Compound & Symmetry & System & Method & Remark & Result \\
\hline
ordered Sc$_{0.75}$Ga$_{0.25}$N & I4/mmm & - & PET-OMat-S (machine-learned potential) & - & volume per atom 11.2 A^3/atom \\
GeO$_2$(001) surface & I4$_1$/amd & 13.7 Å thick layer & r2SCAN & doubtful: it includes the strain energy of another functional's geometry & surface energy 2.00 J m⁻² \\